Simulation summary

Crystal & Space group & Case & Functional & Remark & Defect formation energy [eV] \\
\hline
MgScPd6 & P4/mmm & neutral Pd vacancy (next to 8 Pd and 4 Sc), 32-atom cell, from the pure elements & SCAN & doubtful: it includes the strain energy of another functional's geometry & 1.65 \\